* MnCo3Se4 in P-43m: MACE-MPA-0 (machine-learned potential) heat of formation -0.28 eV per atom
* Ca$_{2}$SrBaSb$_{2}$O in I4mm, (001) biaxial strain, ε = -1.2%: SevenNet-0 (machine-learned potential) volume 29.7 Å3/atom
* Bi$_{2}$GaInS$_{2}$ in Cm, under +2.25% shear between [001] and [010]: SevenNet-0+D3(BJ) (machine-learned potential) E$_{strained}$ − E$_{unstrained}$ -0.038 meV per atom, shear stress -0.020 GPa
* K2MgSiTe4 in I-4: r²SCAN (remark: doubtful: the cell is unstable against strain in DFT) c$_{11}$ 45.24 GPa, c$_{12}$ 15.32 GPa, c$_{13}$ 14.08 GPa, c$_{33}$ 18.09 GPa, c$_{44}$ 8.94 GPa